With DFT-HSE06, we obtain for ordered PbSe0.5Te0.5 (#227) an energy difference ΔE with respect to the Imma ordered configuration of -13.62 meV per atom.